Calculations on Sr₂Pb in Pnma (temperature: 300) with Boltzmann equation in PET-MAD, on a structure that the potential relaxed and DFT didn't yield a mean lattice thermal conductivity at 300 K by the Boltzmann equation in a learned potential of 0.94 W/(m K), a lattice thermal conductivity in its best direction at 300 K by the Boltzmann equation in a learned potential of 1.03 W/(m K), a lattice thermal conductivity in its worst direction at 300 K by the Boltzmann equation in a learned potential of 0.86 W/(m K), a ratio of the best direction's lattice thermal conductivity to the worst's at 300 K by the Boltzmann equation in a learned potential of 1.20, a mean lattice thermal conductivity with one isotope of each element at 300 K by the Boltzmann equation in a learned potential of 0.94 W/(m K) and a mean width of the phonons, as a share of their frequency, at 300 K by the Boltzmann equation in a learned potential of 2.1 %. With Boltzmann equation in PET-MAD, on a structure that the potential relaxed and DFT didn't, we obtain for PtS in P42/mmc (temperature: 300) a mean lattice thermal conductivity at 300 K by the Boltzmann equation in a learned potential of 59.61 W/(m K), a lattice thermal conductivity in its best direction at 300 K by the Boltzmann equation in a learned potential of 62.43 W/(m K), a lattice thermal conductivity in its worst direction at 300 K by the Boltzmann equation in a learned potential of 53.96 W/(m K), a ratio of the best direction's lattice thermal conductivity to the worst's at 300 K by the Boltzmann equation in a learned potential of 1.16, a mean lattice thermal conductivity with one isotope of each element at 300 K by the Boltzmann equation in a learned potential of 61.85 W/(m K) and a mean width of the phonons, as a share of their frequency, at 300 K by the Boltzmann equation in a learned potential of 0.3 %. Calculations on Sm₂VPO₈ in P2₁ (temperature: 300) with Boltzmann equation in PET-OMat, on a structure that the potential relaxed and DFT didn't yield a mean lattice thermal conductivity at 300 K by the Boltzmann equation in a learned potential of 1.65 W/(m K), a lattice thermal conductivity in its best direction at 300 K by the Boltzmann equation in a learned potential of 1.87 W/(m K), a lattice thermal conductivity in its worst direction at 300 K by the Boltzmann equation in a learned potential of 1.37 W/(m K), a ratio of the best direction's lattice thermal conductivity to the worst's at 300 K by the Boltzmann equation in a learned potential of 1.37, a mean lattice thermal conductivity with one isotope of each element at 300 K by the Boltzmann equation in a learned potential of 1.66 W/(m K) and a mean width of the phonons, as a share of their frequency, at 300 K by the Boltzmann equation in a learned potential of 3.1 %. Calculations on Cu₂BeTiSe₄ in P4̄2m (temperature: 300) with Boltzmann equation in PET-MAD, on a structure that the potential relaxed and DFT didn't yield a mean lattice thermal conductivity at 300 K by the Boltzmann equation in a learned potential of 5.77 W/(m K), a lattice thermal conductivity in its best direction at 300 K by the Boltzmann equation in a learned potential of 6.81 W/(m K), a lattice thermal conductivity in its worst direction at 300 K by the Boltzmann equation in a learned potential of 5.24 W/(m K), a ratio of the best direction's lattice thermal conductivity to the worst's at 300 K by the Boltzmann equation in a learned potential of 1.30, a mean lattice thermal conductivity with one isotope of each element at 300 K by the Boltzmann equation in a learned potential of 5.91 W/(m K) and a mean width of the phonons, as a share of their frequency, at 300 K by the Boltzmann equation in a learned potential of 1.4 %. Calculations on NaIrS₂ in R3̄m (temperature: 300) with Boltzmann equation in PET-MAD, on a structure that the potential relaxed and DFT didn't yield a mean lattice thermal conductivity at 300 K by the Boltzmann equation in a learned potential of 13.11 W/(m K), a lattice thermal conductivity in its best direction at 300 K by the Boltzmann equation in a learned potential of 18.15 W/(m K), a lattice thermal conductivity in its worst direction at 300 K by the Boltzmann equation in a learned potential of 3.03 W/(m K), a ratio of the best direction's lattice thermal conductivity to the worst's at 300 K by the Boltzmann equation in a learned potential of 5.99, a mean lattice thermal conductivity with one isotope of each element at 300 K by the Boltzmann equation in a learned potential of 13.18 W/(m K) and a mean width of the phonons, as a share of their frequency, at 300 K by the Boltzmann equation in a learned potential of 1.6 %. Calculations on KBa₄BiP₂ in I4/mcm (temperature: 300) with Boltzmann equation in PET-MAD, on a structure that the potential relaxed and DFT didn't yield a mean lattice thermal conductivity at 300 K by the Boltzmann equation in a learned potential of 1.13 W/(m K), a lattice thermal conductivity in its best direction at 300 K by the Boltzmann equation in a learned potential of 1.27 W/(m K), a lattice thermal conductivity in its worst direction at 300 K by the Boltzmann equation in a learned potential of 0.84 W/(m K), a ratio of the best direction's lattice thermal conductivity to the worst's at 300 K by the Boltzmann equation in a learned potential of 1.51, a mean lattice thermal conductivity with one isotope of each element at 300 K by the Boltzmann equation in a learned potential of 1.13 W/(m K) and a mean width of the phonons, as a share of their frequency, at 300 K by the Boltzmann equation in a learned potential of 2.5 %. With Boltzmann equation in PET-MAD, on a structure that the potential relaxed and DFT didn't, we obtain for RbInC₂O₆ in R3̄ (temperature: 300) a mean lattice thermal conductivity at 300 K by the Boltzmann equation in a learned potential of 1.75 W/(m K), a lattice thermal conductivity in its best direction at 300 K by the Boltzmann equation in a learned potential of 2.10 W/(m K), a lattice thermal conductivity in its worst direction at 300 K by the Boltzmann equation in a learned potential of 1.04 W/(m K), a ratio of the best direction's lattice thermal conductivity to the worst's at 300 K by the Boltzmann equation in a learned potential of 2.01, a mean lattice thermal conductivity with one isotope of each element at 300 K by the Boltzmann equation in a learned potential of 1.77 W/(m K) and a mean width of the phonons, as a share of their frequency, at 300 K by the Boltzmann equation in a learned potential of 4.6 %. With Boltzmann equation in PET-MAD, on a structure that the potential relaxed and DFT didn't, we obtain for KInSi in P6̄m2 (temperature: 300, grain: 50) a mean lattice thermal conductivity at 300 K by the Boltzmann equation in a learned potential of 5.23 W/(m K), a lattice thermal conductivity in its best direction at 300 K by the Boltzmann equation in a learned potential of 7.13 W/(m K), a lattice thermal conductivity in its worst direction at 300 K by the Boltzmann equation in a learned potential of 1.42 W/(m K), a ratio of the best direction's lattice thermal conductivity to the worst's at 300 K by the Boltzmann equation in a learned potential of 5.04, a mean lattice thermal conductivity with one isotope of each element at 300 K by the Boltzmann equation in a learned potential of 5.29 W/(m K) and a mean width of the phonons, as a share of their frequency, at 300 K by the Boltzmann equation in a learned potential of 1.4 %. With Boltzmann equation in PET-MAD, on a structure that the potential relaxed and DFT didn't, we obtain for CsPN₂ in C2/c (temperature: 300) a mean lattice thermal conductivity at 300 K by the Boltzmann equation in a learned potential of 16.28 W/(m K), a lattice thermal conductivity in its best direction at 300 K by the Boltzmann equation in a learned potential of 47.09 W/(m K), a lattice thermal conductivity in its worst direction at 300 K by the Boltzmann equation in a learned potential of 0.73 W/(m K), a ratio of the best direction's lattice thermal conductivity to the worst's at 300 K by the Boltzmann equation in a learned potential of 64.44, a mean lattice thermal conductivity with one isotope of each element at 300 K by the Boltzmann equation in a learned potential of 16.35 W/(m K) and a mean width of the phonons, as a share of their frequency, at 300 K by the Boltzmann equation in a learned potential of 3.2 %. Calculations on SrHgGeSe4 in Ama2 (temperature: 300) with Boltzmann equation in PET-MAD, on a structure that the potential relaxed and DFT didn't yield a mean lattice thermal conductivity at 300 K by the Boltzmann equation in a learned potential of 0.55 W/(m K), a lattice thermal conductivity in its best direction at 300 K by the Boltzmann equation in a learned potential of 0.63 W/(m K), a lattice thermal conductivity in its worst direction at 300 K by the Boltzmann equation in a learned potential of 0.48 W/(m K), a ratio of the best direction's lattice thermal conductivity to the worst's at 300 K by the Boltzmann equation in a learned potential of 1.30, a mean lattice thermal conductivity with one isotope of each element at 300 K by the Boltzmann equation in a learned potential of 0.55 W/(m K) and a mean width of the phonons, as a share of their frequency, at 300 K by the Boltzmann equation in a learned potential of 6.0 %. With Boltzmann equation in PET-MAD, on a structure that the potential relaxed and DFT didn't, we obtain for Pb₂LuSbO₆ in C2/c (temperature: 300, grain: 20) a mean lattice thermal conductivity at 300 K by the Boltzmann equation in a learned potential of 1.27 W/(m K), a lattice thermal conductivity in its best direction at 300 K by the Boltzmann equation in a learned potential of 1.32 W/(m K), a lattice thermal conductivity in its worst direction at 300 K by the Boltzmann equation in a learned potential of 1.24 W/(m K), a ratio of the best direction's lattice thermal conductivity to the worst's at 300 K by the Boltzmann equation in a learned potential of 1.06, a mean lattice thermal conductivity with one isotope of each element at 300 K by the Boltzmann equation in a learned potential of 1.27 W/(m K) and a mean width of the phonons, as a share of their frequency, at 300 K by the Boltzmann equation in a learned potential of 5.9 %. Calculations on SrPt₂O₄ in Pnma (temperature: 300) with Boltzmann equation in PET-MAD, on a structure that the potential relaxed and DFT didn't yield a mean lattice thermal conductivity at 300 K by the Boltzmann equation in a learned potential of 10.11 W/(m K), a lattice thermal conductivity in its best direction at 300 K by the Boltzmann equation in a learned potential of 19.09 W/(m K), a lattice thermal conductivity in its worst direction at 300 K by the Boltzmann equation in a learned potential of 3.88 W/(m K), a ratio of the best direction's lattice thermal conductivity to the worst's at 300 K by the Boltzmann equation in a learned potential of 4.92, a mean lattice thermal conductivity with one isotope of each element at 300 K by the Boltzmann equation in a learned potential of 10.21 W/(m K) and a mean width of the phonons, as a share of their frequency, at 300 K by the Boltzmann equation in a learned potential of 0.8 %. With Boltzmann equation in PET-MAD (on a structure that the potential relaxed and DFT didn't), we obtain for Na4InO2F3 in R-3m (temperature: 300) a mean lattice thermal conductivity at 300 K by the Boltzmann equation in a learned potential of 7.70 W/(m K), a mean lattice thermal conductivity with one isotope of each element at 300 K by the Boltzmann equation in a learned potential of 7.70 W/(m K), a mean width of the phonons, as a share of their frequency, at 300 K by the Boltzmann equation in a learned potential of 2.3 % and a free path beyond which half of the heat is carried at 300 K by the Boltzmann equation in a learned potential of 13.1 nm. Calculations on Hg₂CdS₂Br₂ in I2₁2₁2₁ (temperature: 300) with Boltzmann equation in PET-MAD, on a structure that the potential relaxed and DFT didn't yield a mean lattice thermal conductivity at 300 K by the Boltzmann equation in a learned potential of 0.40 W/(m K), a lattice thermal conductivity in its best direction at 300 K by the Boltzmann equation in a learned potential of 0.50 W/(m K), a lattice thermal conductivity in its worst direction at 300 K by the Boltzmann equation in a learned potential of 0.34 W/(m K), a ratio of the best direction's lattice thermal conductivity to the worst's at 300 K by the Boltzmann equation in a learned potential of 1.47, a mean lattice thermal conductivity with one isotope of each element at 300 K by the Boltzmann equation in a learned potential of 0.40 W/(m K) and a mean width of the phonons, as a share of their frequency, at 300 K by the Boltzmann equation in a learned potential of 4.8 %. Calculations on Sr₃GaN₃ in P6₃/m (temperature: 300) with Boltzmann equation in PET-MAD, on a structure that the potential relaxed and DFT didn't yield a mean lattice thermal conductivity at 300 K by the Boltzmann equation in a learned potential of 5.35 W/(m K), a lattice thermal conductivity in its best direction at 300 K by the Boltzmann equation in a learned potential of 6.88 W/(m K), a lattice thermal conductivity in its worst direction at 300 K by the Boltzmann equation in a learned potential of 4.58 W/(m K), a ratio of the best direction's lattice thermal conductivity to the worst's at 300 K by the Boltzmann equation in a learned potential of 1.50, a mean lattice thermal conductivity with one isotope of each element at 300 K by the Boltzmann equation in a learned potential of 5.38 W/(m K) and a mean width of the phonons, as a share of their frequency, at 300 K by the Boltzmann equation in a learned potential of 2.0 %. Calculations on La2GeI2 in R-3m (temperature: 300) with Boltzmann equation in PET-MAD, on a structure that the potential relaxed and DFT didn't yield a mean lattice thermal conductivity at 300 K by the Boltzmann equation in a learned potential of 3.09 W/(m K), a lattice thermal conductivity in its best direction at 300 K by the Boltzmann equation in a learned potential of 4.49 W/(m K), a lattice thermal conductivity in its worst direction at 300 K by the Boltzmann equation in a learned potential of 0.28 W/(m K), a ratio of the best direction's lattice thermal conductivity to the worst's at 300 K by the Boltzmann equation in a learned potential of 16.01, a mean lattice thermal conductivity with one isotope of each element at 300 K by the Boltzmann equation in a learned potential of 3.10 W/(m K) and a mean width of the phonons, as a share of their frequency, at 300 K by the Boltzmann equation in a learned potential of 1.3 %. With Boltzmann equation in PET-MAD (on a structure that the potential relaxed and DFT didn't), we obtain for Rb₂LuScO₄ in P2/m (temperature: 300) a mean lattice thermal conductivity at 300 K by the Boltzmann equation in a learned potential of 5.60 W/(m K), a lattice thermal conductivity in its best direction at 300 K by the Boltzmann equation in a learned potential of 6.70 W/(m K), a lattice thermal conductivity in its worst direction at 300 K by the Boltzmann equation in a learned potential of 4.50 W/(m K), a ratio of the best direction's lattice thermal conductivity to the worst's at 300 K by the Boltzmann equation in a learned potential of 1.48, a mean lattice thermal conductivity with one isotope of each element at 300 K by the Boltzmann equation in a learned potential of 5.60 W/(m K) and a mean width of the phonons, as a share of their frequency, at 300 K by the Boltzmann equation in a learned potential of 2.8 %. With Boltzmann equation in PET-MAD, on a structure that the potential relaxed and DFT didn't, we obtain for YSeF in P4/nmm (temperature: 300) a mean lattice thermal conductivity at 300 K by the Boltzmann equation in a learned potential of 3.77 W/(m K), a lattice thermal conductivity in its best direction at 300 K by the Boltzmann equation in a learned potential of 4.36 W/(m K), a lattice thermal conductivity in its worst direction at 300 K by the Boltzmann equation in a learned potential of 2.60 W/(m K), a ratio of the best direction's lattice thermal conductivity to the worst's at 300 K by the Boltzmann equation in a learned potential of 1.68, a mean lattice thermal conductivity with one isotope of each element at 300 K by the Boltzmann equation in a learned potential of 3.81 W/(m K) and a mean width of the phonons, as a share of their frequency, at 300 K by the Boltzmann equation in a learned potential of 3.3 %. With Boltzmann equation in PET-MAD, on a structure that the potential relaxed and DFT didn't, we obtain for Sr₃BiN in Pm3̄m (temperature: 300) a mean lattice thermal conductivity at 300 K by the Boltzmann equation in a learned potential of 2.92 W/(m K), a lattice thermal conductivity in its best direction at 300 K by the Boltzmann equation in a learned potential of 2.92 W/(m K), a lattice thermal conductivity in its worst direction at 300 K by the Boltzmann equation in a learned potential of 2.92 W/(m K), a ratio of the best direction's lattice thermal conductivity to the worst's at 300 K by the Boltzmann equation in a learned potential of 1.00, a mean lattice thermal conductivity with one isotope of each element at 300 K by the Boltzmann equation in a learned potential of 2.92 W/(m K) and a mean width of the phonons, as a share of their frequency, at 300 K by the Boltzmann equation in a learned potential of 3.7 %. With Boltzmann equation in PET-MAD (on a structure that the potential relaxed and DFT didn't), we obtain for Na₃CuO₂ in Ibam (temperature: 300) a mean lattice thermal conductivity at 300 K by the Boltzmann equation in a learned potential of 3.90 W/(m K), a lattice thermal conductivity in its best direction at 300 K by the Boltzmann equation in a learned potential of 4.50 W/(m K), a lattice thermal conductivity in its worst direction at 300 K by the Boltzmann equation in a learned potential of 3.20 W/(m K), a ratio of the best direction's lattice thermal conductivity to the worst's at 300 K by the Boltzmann equation in a learned potential of 1.39, a mean lattice thermal conductivity with one isotope of each element at 300 K by the Boltzmann equation in a learned potential of 3.90 W/(m K) and a mean width of the phonons, as a share of their frequency, at 300 K by the Boltzmann equation in a learned potential of 3.0 %. Calculations on KBeB₃N₄ in Pmm2 (temperature: 300) with Boltzmann equation in PET-MAD, on a structure that the potential relaxed and DFT didn't yield a mean lattice thermal conductivity at 300 K by the Boltzmann equation in a learned potential of 25.94 W/(m K), a lattice thermal conductivity in its best direction at 300 K by the Boltzmann equation in a learned potential of 38.91 W/(m K), a lattice thermal conductivity in its worst direction at 300 K by the Boltzmann equation in a learned potential of 2.04 W/(m K), a ratio of the best direction's lattice thermal conductivity to the worst's at 300 K by the Boltzmann equation in a learned potential of 19.06, a mean lattice thermal conductivity with one isotope of each element at 300 K by the Boltzmann equation in a learned potential of 29.31 W/(m K) and a mean width of the phonons, as a share of their frequency, at 300 K by the Boltzmann equation in a learned potential of 3.3 %. Calculations on BaZrN₂ in P4/nmm (temperature: 300) with Boltzmann equation in PET-MAD, on a structure that the potential relaxed and DFT didn't yield a mean lattice thermal conductivity at 300 K by the Boltzmann equation in a learned potential of 6.11 W/(m K), a lattice thermal conductivity in its best direction at 300 K by the Boltzmann equation in a learned potential of 7.05 W/(m K), a lattice thermal conductivity in its worst direction at 300 K by the Boltzmann equation in a learned potential of 4.21 W/(m K), a ratio of the best direction's lattice thermal conductivity to the worst's at 300 K by the Boltzmann equation in a learned potential of 1.67, a mean lattice thermal conductivity with one isotope of each element at 300 K by the Boltzmann equation in a learned potential of 6.14 W/(m K) and a mean width of the phonons, as a share of their frequency, at 300 K by the Boltzmann equation in a learned potential of 1.6 %. Calculations on Pb₂RhTaO₆ in R3̄ (temperature: 300) with Boltzmann equation in PET-MAD (on a structure that the potential relaxed and DFT didn't) yield a mean lattice thermal conductivity at 300 K by the Boltzmann equation in a learned potential of 2.10 W/(m K), a lattice thermal conductivity in its best direction at 300 K by the Boltzmann equation in a learned potential of 2.30 W/(m K), a lattice thermal conductivity in its worst direction at 300 K by the Boltzmann equation in a learned potential of 2.10 W/(m K), a ratio of the best direction's lattice thermal conductivity to the worst's at 300 K by the Boltzmann equation in a learned potential of 1.13, a mean lattice thermal conductivity with one isotope of each element at 300 K by the Boltzmann equation in a learned potential of 2.10 W/(m K) and a mean width of the phonons, as a share of their frequency, at 300 K by the Boltzmann equation in a learned potential of 5.6 %. Calculations on CeTh₂O₄Se₂ in I4/mmm (temperature: 300) with Boltzmann equation in PET-OMat (on a structure that the potential relaxed and DFT didn't) yield a mean lattice thermal conductivity at 300 K by the Boltzmann equation in a learned potential of 5.80 W/(m K), a lattice thermal conductivity in its best direction at 300 K by the Boltzmann equation in a learned potential of 7.70 W/(m K), a lattice thermal conductivity in its worst direction at 300 K by the Boltzmann equation in a learned potential of 2.10 W/(m K), a ratio of the best direction's lattice thermal conductivity to the worst's at 300 K by the Boltzmann equation in a learned potential of 3.68, a mean lattice thermal conductivity with one isotope of each element at 300 K by the Boltzmann equation in a learned potential of 5.90 W/(m K) and a mean width of the phonons, as a share of their frequency, at 300 K by the Boltzmann equation in a learned potential of 1.9 %.